Simulation summary

## BaAuAs (space group P63/mmc), (10-12) surface
DFT (r2SCAN) results
adsorption energy of whole CO2 in r2SCAN: -0.96 eV

## NiAs-type NiTe (112̄0) surface (space group P6₃/mmc)
DFT (r2SCAN) results
adsorption energy of whole CO2 in r2SCAN: -0.08 eV

## SrRh6As4 (space group P-6m2), (20-21) surface
DFT (r2SCAN) results
adsorption energy of whole CO2 in r2SCAN: -1.29 eV

## Ag₂Zn₂Al (112) surface (space group C2/c)
DFT (r2SCAN) results
adsorption energy of whole CO2 in r2SCAN: -0.10 eV

## C14 Laves phase Mg₂Cu₃Si (101̄2) surface
DFT (r2SCAN) results
adsorption energy of whole CO2 in r2SCAN: -1.11 eV

## hcp Co (0001) surface (space group P6₃/mmc)
DFT (r2SCAN) results
adsorption energy of whole CO2 in r2SCAN: -0.07 eV

## ThSnSe (001) surface (space group P4/nmm)
DFT (r2SCAN) results
adsorption energy of whole CO2 in r2SCAN: -0.41 eV

## TlMo₆Se₈ (101̄1) surface (space group R3̄)
DFT (r2SCAN) results
adsorption energy of whole CO2 in r2SCAN: -0.35 eV